Simulation summary

Crystal & Space group & System & Theory & Remark & Result \\
\hline
α-cristobalite SiO2(101) with a single-silanol density of 4.9 nm⁻² & - & band of the bend of OH bonded to Hf and Si (one mode per cell) at the reacting site before the step O-HfBr3* + NH3 → O-HfBr2(NH2)* + HBr (earlier: HfBr4 binds at O-H and loses Br as HBr), 1.6 nm² cell & DFT-PBEsol & such values missed their lab check in r2SCAN+rVV10 & harmonic wavenumber 1151 cm-1 \\
Ge(110) slab with H atoms on the remaining surface sites & - & band of the bend of GeH bonded to three Ge (2 modes per cell) beside the reacting site before the step SiH2Cl2(g) → SiHCl2* + H* (at two bonded surface atoms (bare Ge and bare Ge)), 1.4 nm² cell & DFT-PBEsol & - & harmonic wavenumber (intensity-weighted mean) 546 cm-1 \\
HfO2(-111) (monoclinic, clean surface) & - & band of the symmetric Hf-F stretch of F bonded to two Hf (mixed with the Hf-F stretch of F bonded to Hf and Mo; one mode per cell) at the reacting site after the step MoF6 → MoF5* + F*, 1.3 nm² cell & rev-vdW-DF2 & such values missed their lab check in r2SCAN+rVV10; other bonds also changed, which the equation doesn't show; the product may have lower forms; less sure, as it couples to atoms that were held & harmonic wavenumber 422 cm-1 \\
(0001) surface of β-Si3N4 bearing 6.0 NH2 and 6.0 NH per square nanometer & - & gain peak (mostly the scissor of NH2 bonded to Si; the lower in wavenumber of 2 such) in the infrared difference spectrum (after less before, reacting groups only, field normal to the surface, 20 cm-1 line width) of the step N-H* + HfBr4 → N-HfBr3* + HBr, 1.5 nm² cell & r2SCAN+rVV10 & such values missed their lab check in r2SCAN+rVV10; the product may have lower forms & harmonic wavenumber 1561 cm-1 \\
clean Mo(110) surface & - & band of the bend of CH bonded to two C and two Mo (mixed with the bend of CH bonded to two C and Mo; C-C stretch of CH bonded to two C and Mo; the 4th highest in wavenumber of 7 such; 2 modes per cell) at the reacting site before the step C5H5* + H* → CpH (earlier: CpH dissociates at a bond to H), 1.1 nm² cell & DFT-PBEsol & such values missed their lab check in r2SCAN+rVV10 & harmonic wavenumber (intensity-weighted mean) 1002 cm-1 \\
amorphous InGaZnO4 with 6.9 OH/nm² & - & band of the In-O stretch of O bonded to two Ga and In (mixed with the Ga-O stretch of O bonded to two Ga and In; skeletal bend at Ga bonded to five O; one mode per cell) at the reacting site before the step O-GaMe2* + H2O → O-GaMe(OH)* + CH4 (earlier: GaMe3 binds at O-H and loses Me as CH4), 1.2 nm² cell & DFT-PBEsol & such values missed their lab check in r2SCAN+rVV10; one small patch, and a learned potential made the glass; noisy force constants & harmonic wavenumber 641 cm-1 \\
clean Ru(0001) surface & - & band of the C-H stretch of CH bonded to two C and O (one mode per cell) at the reacting site after the step AlMe2(OiPr) → AlMe(OiPr)* + Me*, 1.0 nm² cell & r2SCAN+rVV10 & such values missed their lab check in r2SCAN+rVV10; the product may have lower forms & harmonic wavenumber 2875 cm-1; anharmonic wavenumber (Morse estimate) 2724 cm-1; harmonic wavenumber with D in place of H 2116 cm-1 \\
Si(001)-2×1 surface without adsorbates & - & gain peak (mostly the Si-H stretch of SiH2 bonded to Cl and Ge; the lower in wavenumber of 2 such) in the infrared difference spectrum (after less before, reacting groups only, field normal to the surface, 20 cm-1 line width) of the step SiH3Cl(g) → SiH2Cl* + H* (at the two atoms of one dimer (bare Si and bare Ge)), 2.4 nm² cell & r2SCAN+rVV10 & the product may have lower forms & harmonic wavenumber 2197 cm-1 \\
clean Ir(111) surface & - & band of the rock of CH3 bonded to Ga (the 3rd highest in wavenumber of 3 such; one mode per cell) at the reacting site after the step GaMe3 → GaMe2* + Me*, 1.0 nm² cell & r2SCAN+rVV10 & such values missed their lab check in r2SCAN+rVV10; the product may have lower forms & harmonic wavenumber 630 cm-1; harmonic wavenumber with D in place of H 461 cm-1 \\
clean (0001) face of α-phase Al2O3 & - & band of the C-H stretch of CH3 bonded to N (the lower in wavenumber of 2 such; 4 modes per cell) at the reacting site after the step SiMe2(NMe2)2 → SiMe2(NMe2)* + NMe2*, 1.4 nm² cell & rev-vdW-DF2 & such values missed their lab check in r2SCAN+rVV10; other bonds also changed, which the equation doesn't show; the product may have lower forms & harmonic wavenumber (intensity-weighted mean) 2796 cm-1 \\
bixbyite In2O3 & Ia-3 & Si substituting for In next to Al substituting for In, charge +1, C1 symmetry, local vibrational mode: the 8th highest of 8 found about its light atoms, mostly of atoms other than the defect's Si and Al, in a phonon gap & DFT-r2SCAN & its lab check passed, but had no case like this; the structure may be metastable in r2SCAN; the defect has a further local mode, which wasn't calculated; may lie within the host's longitudinal optical band & harmonic wavenumber 275 cm-1 \\